First-principles data

| Formula | Symmetry | Case | Theory | Remark | Result |
|---|---|---|---|---|---|
| rhombohedral GeTe | - | F at an interstitial site (F(i)) | DD-RSH-CAM | a lower state may be missing; this method missed its lab check | highest stable charge state 0.00 e; lowest stable charge state -1 e |
| Ti | P63/mmc | substitutional P solute on the Ti site at the (0001) deformation fault (I2) | PBEsol on r²SCAN geometries | not checked against measurements | segregation energy at the site closest to the fault plane (negative = bound) -0.385 eV |
| wurtzite GaN with Mg on 12.5% of the cation sites and Si on 12.5% of the cation sites | - | stress-free, one quasi-random Ga36Mg6Si6N48 cell, lowest unconstrained path found for polarization reversal in 48 formula units | DFT (LDA) | not checked against measurements | energy barrier for polarization reversal 98.7 meV per formula unit |
| clean (0001) facet of Ru | - | reaction HfCl4 → HfCl3* + Cl* at a full inhibitor layer of diethyl sulfide (bound by Et2S → C2H5S* + C2H5*; 2.5 per nm²), less one molecule per cell,, 1.57 nm² cell, gas at 10 Pa | transition-state theory on optB88-vdW//r²SCAN+rVV10 | not checked against measurements; an unconfirmed saddle; the product can fall back, so it assumes a further step that takes 1 s; with estimated vibrations | log10 of net reaction events per site per second at 150 °C, disregarding competing reactions 0.2; log10 of net reaction events per site per second at 250 °C, disregarding competing reactions 0.3; log10 of net reaction events per site per second at 350 °C, disregarding competing reactions 0.4 |
| gas-phase dissociative electron attachment e⁻ + InMe2Br → InMeBr⁻ + CH3 | - | - | r²SCAN-D4//ωB97X-D3(BJ) | not checked against measurements | thermochemical onset at 0 K 0.32 eV |
| amorphous mixed oxide of indium, gallium and zinc in the atomic proportions 2:1:1 | - | O atom (bonded to 2 In and 1 Ga at 1.86 to 2.14 Å), defect-free, quenched sample 4 | LAK on r²SCAN geometries | such values missed their lab check; a learned potential made the glass | ¹⁷O quadrupole coupling constant (C_Q) 5.08 MHz |
| gas-phase dissociative ionization e⁻ + InH2(OEt) → InH2 + OEt⁺ (rearranged) + 2 e⁻ | - | - | B2GP-PLYP-D3(BJ)//ωB97X-D3(BJ) | not checked against measurements | thermochemical onset at 0 K 9.67 eV |
| c-Si | - | substitutional Y impurity (Y(Si)), net spin 0 μB at charge +1 and 1 μB at charge 0 | DFT-HSE06 | - | (+/0) CTL above the VBM 0.25 eV; donor ionization energy (+/0) 0.89 eV |
| acac adlayer/CoAl(110) (Al/Co termination) | - | 0.91 nm² cell, acac: acetylacetonate | rev-vdW-DF2 | - | work function for an areal density of 1.1 adsorbates per nm² 4.14 eV; average net Bader charge on each adsorbate at 1.1 nm^-2 -1.84 e |
| *BBr3 → *BBr2 + *Br over W(110) | - | - | optB88-vdW//rev-vdW-DF2 | not checked against measurements | reaction energy for separately adsorbed reactants and products -2.68 eV |
| HCl adsorbed on bare Nb(110) | - | coverage 0.81 per nm², reacted: split into Cl (on Nb) and H (on Nb), 1 Cl-H bond opened | RPBE | the same calculation in r2SCAN+rVV10 missed its lab check; other products may be lower | reactive adsorption energy from the gas (negative if exothermic) -2.92 eV |
| the gas-phase dissociative ionization e⁻ + BH(NEtMe) → B(NEtMe)⁺ + H + 2 e⁻ | - | - | ωB97M-V//ωB97X-D3(BJ) | not checked against measurements | thermochemical onset at 0 K 10.96 eV |
| wurtzite AlN | P63mc | interstitial Si, charge +2, no free-carrier scattering, 1e20 defects/cm³ | r²SCAN + T-matrix and Boltzmann transport | this method missed its lab check on dopants that give free carriers; the defect's scattering is probably a little low; rough, as a distortion around the defect is nearly unstable | average defect scattering rate of 2 THz phonons from the force-constant difference alone 25 ns⁻¹; average defect scattering rate of 3 THz phonons from the force-constant difference alone 20 ns⁻¹; average defect scattering rate of 4 THz phonons from the force-constant difference alone 29 ns⁻¹; average defect scattering rate of 6 THz phonons from the force-constant difference alone 120 ns⁻¹; average defect scattering rate of 8 THz phonons from the force-constant difference alone 180 ns⁻¹; average defect scattering rate of 12 THz phonons from the force-constant difference alone 220 ns⁻¹ |
| ZnInGaO4 | R3m | Pb on Ga's site | DFT-HSE06 | spin-orbit coupling matters here, and is left out; a lower state may be missing; a charge may not be stable; the host's gap may be too narrow; this method missed its lab check | (+/0) CTL above the VBM 2.59 eV; donor ionization energy (+/0) 0.44 eV; acceptor ionization energy (0/-) 2.73 eV; (0/-) CTL below the CBM 0.31 eV |
| lone Ti atom on a free-standing graphene membrane with a divacancy, 4 of its perimeter carbon atoms being replaced by O | - | - | rev-vdW-DF2 on r²SCAN+rVV10 geometries | not checked against measurements; leaving the opening costs more | permeation barrier across the sheet, referenced to the landing site 0.38 eV |
| amorphous mixed oxide of indium, gallium and zinc in the atomic proportions 1:3:2 | - | random atom, defect-free | LAK ΔSCF on r²SCAN geometries | not checked against measurements; a learned potential made the glass | O 1s core-level shift (CLS) averaged over the 4 sites with 1 In, 1 Ga and 1 Zn as bonded neighbours, referenced to the mean O binding energy in the defect-free film -0.36 eV; mean Zn 2p core-level binding-energy shift over 12 sites (relative to the Zn mean in the defect-free film) -0.10 eV; ΔBE(Zn 2p) relative to the Zn mean in the defect-free film (min of 12 sites) -0.43 eV; highest of 12 site-resolved zinc 2p binding-energy shifts, with the zinc mean in the defect-free film taken as zero 0.36 eV; 1σ spread of the Zn 2p core-level binding-energy shift over 12 sites 0.21 eV; avg. ΔBE(Zn 2p) (5 sites bonded to 4 O, vs. mean Zn BE of the defect-free film) -0.16 eV |